Calculated properties

1. LaRh5Si2 in #71: r²SCAN per-atom electron population of the occupied La(5d) states 2.0, lanthanum 5d band centre (filled states only, Fermi level at zero) -2.67 eV, per-atom electron population of the occupied La(4f) states 0.2, lanthanum 4f band centre (filled states only, Fermi level at zero) -1.74 eV, per-atom electron population of the occupied Rh(4d) states 8.3, rhodium 4d band centre (filled states only, Fermi level at zero) -2.58 eV